First-principles data

With DFT (r2SCAN), we obtain for Co2AlB2 (space group Cmmm) a shear modulus μ of 118 GPa and an elastic modulus (E) of 303 GPa.